Simulation summary

- LaAuAl [Pnma], (101) slab, outermost layer La, subsurface LaAu: DFT (r2SCAN) outward displacement of the outermost La atoms relative to the slab centre -0.11 angstrom
- Na3NiH5 [Cmcm], (100) surface, ending in NaH over NaNiH3: DFT (r2SCAN) outward displacement of the outermost H atoms relative to the slab centre -0.06 angstrom, outward displacement of the outermost Na atoms relative to the slab centre -0.18 angstrom
- PbSnTe2 [P4/mmm], (100) surface, ending in half a plane of SnTe over PbTe: r²SCAN+rVV10 outward displacement of the outermost Sn atoms relative to the slab centre -0.38 angstrom, outward displacement of the outermost Te atoms relative to the slab centre 0.03 angstrom
- ZnBeSe2 [Pmc2_1], (010) slab, outermost layer ZnSe, subsurface Be: DFT (r2SCAN) outward displacement of the outermost Se atoms relative to the slab centre 0.17 angstrom, outward displacement of the outermost Zn atoms relative to the slab centre -0.52 angstrom
- Nb3Te [Pm-3n], (110) surface, ending in half a plane of Te over Nb: DFT (r2SCAN) outward displacement of the outermost Te atoms relative to the slab centre 0.00 angstrom
- La4Cu3MoO12 [P2_1/m], (001) slab, outermost layer O, subsurface La2MoO5: DFT (r2SCAN) outward displacement of the outermost O atoms relative to the slab centre -0.70 angstrom
- CaAg2 [Imma], (011) slab, outermost layer Ag, subsurface CaAg: DFT (r2SCAN) outward displacement of the outermost Ag atoms relative to the slab centre -0.22 angstrom
- Y6Ag5Au [Cmmm], (010) surface, ending in Ag over Y2Ag: DFT (r2SCAN) outward displacement of the outermost Ag atoms relative to the slab centre -0.22 angstrom
- LaIr3Si7 [R-3c], (0001) slab, outermost layer half a layer of La, subsurface 3 Si: DFT (r2SCAN) outward displacement of the outermost La atoms relative to the slab centre -0.01 angstrom
- Zr5MnSb3 [P-62m], (10-10) slab, outermost layer Sb, subsurface Sb and 2 Zr: DFT (r2SCAN) outward displacement of the outermost Sb atoms relative to the slab centre 0.10 angstrom
- NiCN2 [P63/mmc], (10-10) surface, ending in CN2 over 2 Ni: DFT (r2SCAN) outward displacement of the outermost C atoms relative to the slab centre -0.06 angstrom, outward displacement of the outermost N atoms relative to the slab centre -0.09 angstrom
- SrFeF5 [P21/c], (001) surface, ending in F over F and F: r²SCAN+U outward displacement of the outermost F atoms relative to the slab centre -0.01 angstrom
- Sr3SbP [Pnma], (001) slab, outermost layer 2 Sr, subsurface Sr: r²SCAN+rVV10 outward displacement of the outermost Sr atoms relative to the slab centre -0.36 angstrom
- CuC5N2H5I [P-1], (121) slab, outermost layer H, subsurface I: r²SCAN+rVV10 outward displacement of the outermost H atoms relative to the slab centre 0.15 angstrom
- beta-TeO2 [Pbca], (100) slab, outermost layer Te, subsurface O: r²SCAN+rVV10 outward displacement of the outermost Te atoms relative to the slab centre -0.31 angstrom
- UNi4Sn [F-43m], (110) slab, outermost layer half a layer of Ni, subsurface UNi2Sn: DFT (r2SCAN) outward displacement of the outermost Ni atoms relative to the slab centre -0.54 angstrom